[hybrid DFT (HSE06)] alpha-Al2O3, Pt interstitial defect (Pt_i), charge +1, spin 1/2, about C1 symmetry, nucleus: Al with 4 O at 1.75 to 1.95 Å and 1 Pt at 2.19 Å, 2.19 Å from the atom with the most spin: ²⁷Al quadrupolar coupling constant = -13.1 MHz, η_EFG = 0.43, N↑ − N↓ in the atom's Voronoi cell = -0.016 electrons, atomic s spin population ρs (PAW sphere) = -0.004 electrons, Np↑ − Np↓ in the atom's PAW sphere = -0.005 electrons, d contribution to the site's PAW-sphere spin magnetisation = -0.002 electrons